Calculated properties

1. tetragonal HfZrCN [P4/mmm, no. 123], N(i)^{0} center, 32-atom cell, chemical potentials of the pure elements: PET-OMat-S (machine-learned potential) defect formation energy 2.91 eV